First-principles data

GGA-PBEsol gives fluorine atoms randomly occupying silicon lattice sites in orthorhombic NiSi (nickel silicide) [Pnma] (3.1 per 100 lattice sites, or 6% of the Si sites) (remark: a cell changed shape, which a film might not allow) a typical nearest-neighbor distance d(F–F) of 4.54 Å, a typical dNN(F→Si) of 2.83 Å, a typical dNN(F→Ni) of 2.04 Å, a typical nearest-neighbor distance d(Si–Si) of 2.62 Å, a typical dNN(Si→Ni) of 2.27 Å and a typical nearest-neighbor distance d(Ni–Ni) of 2.65 Å.